First-principles data

Ca3NbO4 (P2/c) was studied in PBEsol+DMFT, where its largest lasting moment of a d shell in the paramagnet equals 0.532 μB, its largest instantaneous moment of a d shell equals 1.703 μB and its mass enhancement of the quasiparticles equals 2.038.